Calculated properties

CuMn2BiSe4 [Cm]
functional: LDA
remark: doubtful: it includes the strain energy of another functional's geometry
ΔE$_{f}$: -0.08 eV atom⁻¹

orthorhombic Ti$_{2}$Ta$_{2}$Si$_{3}$Ge [Pmm2, no. 25]
functional: PET-OMat-S (machine-learned potential)
K$_{0}$: 142 GPa

orthorhombic HfTa$_{2}$TiSi$_{4}$ [Pmmm, no. 47], at 20 GPa
functional: PW91
theoretical bandgap: 0.00 eV

orthorhombic ZnSb [Pbca], +2% uniaxial strain along [100], other dimensions held
functional: LDA
theoretical bandgap: 0.00 eV
observed: unstrained ZnSb (orthorhombic, Pbca): band gap = 0.5 eV (indirect)